Simulation summary

HSE06-D3(BJ)//r2SCAN+rVV10 run on amorphous AlF3, reaction Al* + F* + Hacac(g) → Al(acac)* + HF(g) at a top Al atom (originally bonded to 5 F), 1.39 nm² cell (remark: not checked against measurements; one site of one small amorphous model) finished: reaction energy of the ligand's uptake = -0.45 eV
PBEsol ΔSCF on r2SCAN geometries run on β-Ga2O3 in C2/m, C on O's site, charge +4, on the O site with 3 Ga at 1.84 to 1.94 Å, atom: Ga with 4 O at 1.84 to 2.36 Å and 1 Ga at 2.55 Å, 1.1 Å from the defect (remark: such values missed their lab check, which had only other elements) finished: core-level Ga 2p binding-energy shift (relative to the same site in the perfect crystal) = 1.64 eV, core-level Ga 2p binding-energy shift (relative to the mean over Ga's sites in the perfect crystal) = 1.70 eV
r2SCAN run on non-crystalline In–Ga–Zn oxide with [In]:[Ga]:[Zn] = 4:2:3, In atom (bonded to 6 O; 2.44 Å from the defect) at interstitial H (charge -1; as a hydroxyl; nearest metals In at 2.4 Å, In at 2.5 Å, Ga at 2.9 Å, Ga at 2.9 Å and In at 3.1 Å) (remark: such values missed their lab check, which had only other elements; a learned potential made the glass; it may ionize in a larger cell; metals trap two of the electrons, and in HSE06 such forms are almost never as stable as charge +1; includes a lasting rearrangement of the glass) finished: quadrupole coupling C_Q of ¹¹⁵In = 262 MHz, field-gradient asymmetry η = 0.30
PBEsol on r2SCAN geometries run on an extra Ru atom in amorphous Hf2Si2O5N2, Fermi level at mid-gap (remark: not checked against measurements; a learned potential made the glass) finished: most stable charge state = 0.00 e
r2SCAN run on non-crystalline InGaZnO4 formed by cooling at 3 kelvin per picosecond, O atom (bonded to 2 In, 1 Ga and 1 Zn; 3.16 Å from the defect) at an O vacancy holding two H (charge +2; as one H on metal and a hydroxyl; the missing O was bonded to 2 In and 1 Ga; nearest metals Ga at 1.9 Å, In at 2.0 Å, In at 2.3 Å, Ga at 3.3 Å and Zn at 3.6 Å) (remark: not checked against measurements; a learned potential made the glass; without the cell's charged background, about 0.2 eV higher per unit of positive charge; with the core hole its sign may differ) finished: initial-state O 1s binding-energy shift (relative to its element's mean in the defect-free film) = 0.02 eV, initial-state O 1s binding-energy shift (relative to the same atom without the defect) = 0.05 eV
LDA run on wurtzite GaN co-doped with Zn (8.33% of cation sites) and Ti (8.33% of cation sites), (0001) film at +2% biaxial strain, one quasi-random Ga40Zn4Ti4N48 cell, single domain (remark: not checked against measurements) finished: elastic constant C11 = 310 GPa, elastic constant C12 = 114 GPa, elastic constant C13 = 101 GPa, elastic constant C33 = 319 GPa, elastic constant C44 = 89 GPa
r2SCAN+rVV10//rev-vdW-DF2 run on the sublimation Li2(hmds)2(C4H10O)2(s) → Li2(hmds)2(C4H10O)2(g) (C4H10O has SMILES CCOCC), molecular crystal, space group P-4n2, 2 formula units per primitive cell (remark: the same calculation in rev-vdW-DF2 missed its lab check on differences between like compounds) finished: static sublimation energy (no vibrations) = 152.3 kJ/mol, sublimation enthalpy at 298 K (estimated as the static energy minus 2RT) = 147.4 kJ/mol
ωB97X-D3(BJ) run on WCl5···Si(OH)(CH3)(OSiH3)2 reactant complex leading to W(OSi(CH3)(OSiH3)2)Cl4 and HCl in the gas phase, doublet; second reactant: a molecular model of a silanol beside a methyl; surface modeled: a low-k organosilicate finished: entropy at 298 K and 1 bar relative to the separated reactants = -193.7 J/(mol K), total Hirshfeld charge on the first reactant's atoms = -0.15 e, net spin population on the first reactant's atoms = 0.98